Computed values

compound, space group, system, method, remark, result
ordered In0.4Al0.6As, C2, +2% biaxial strain in the (001) plane, HSE06@PBE, -, theoretical smallest direct gap 1.182 eV
stannous selenide, -, 2D form, HSEsol, doubtful, electron affinity 3.05 eV
rock-salt scandium(III) nitride, -, +0.5% uniaxial strain along [001], DFT-PBEsol, -, "density of states within about 0.2 eV of the Fermi level 0.031 states/eV per atom; energy relative to the unstrained cell 0.293 meV/atom; uniaxial stress, positive in tension 1.862 GPa"
SnGe7Se8, Cm, +1.6% biaxial strain in the (001) plane, DFT (LDA), -, "hole mass (harmonic mean over directions) 0.538 m_e; energy relative to the unstrained cell 3.675 meV/atom; mean in-plane stress, positive in tension 1.595 GPa"
Sr2TiNbO6, P4/mmm, +1.6% biaxial strain in the (100) plane, CHGNet 0.3.0 (machine-learned potential), -, volume 13.3 Å³ per atom
ordered Mg0.5Zn0.5O, P4/mmm, +1.5% biaxial strain in the (001) plane, LDA+U, -, "energy relative to the unstrained cell 3.743 meV/atom; mean in-plane stress, positive in tension 4.578 GPa"
LiAgTa2O6, R3, -2% biaxial strain in the (0001) plane, DFT (LDA), -, theoretical band gap 2.17 eV
Ga2InP2Sb, P3m1, on the lattice of InGa2As2Sb, DFT-PBE, -, mean distance to the nearest neighbour 2.567 Å; mean distance from the P site to its 4 nearest neighbours 2.560 Å
Mg4SnGe, P4/mmm, -, revPBE, -, elastic constant C44 32.55 GPa; Poisson's ratio (Hill average) 0.214; longitudinal speed of sound in a polycrystal 5.081 km/s; transverse speed of sound in a polycrystal 3.064 km/s; elastic Debye temperature 346.6 K
In3GaSe4, Pm, -2.4% uniaxial strain along [100], PBE+D3(BJ), -, mean electron mass 0.09 electron masses
TiTa2C3, P-3m1, -1.2% uniaxial strain along [0001], rev-vdW-DF2, -, density of states within about 0.2 eV of the Fermi level 0.315 states/eV per atom
BaCaTi2O6, P4/mmm, +6.75% shear strain between [110] and [001], DFT-PBEsol, -, mean electron mass 0.54 electron masses